When Cl₆Ga₂InNp (R3) is calculated with r2SCAN+rVV10, the hole mass parallel to the c-axis is 11 mₑ.

When SrCu(SeO4)2 (P-1) is calculated with r2SCAN, the m_h* (16° from b) is 12 mₑ and the hole effective mass at 18° from the a axis is 22 mₑ.

When ordered HfTe₀.₅Se₁.₅ (P-3m1) is calculated with r2SCAN+rVV10, the effective mass of holes in the a–b plane is 0.18 mₑ and the hole mass parallel to the c-axis is 3.6 mₑ.